Task: estimate the PBEsol result for Si: silicon with 1 B and 2 Zn added, and 1 Si removed, in charge state +1, structure 293b6c.
Answer: total energy change from the initial state -2.54 eV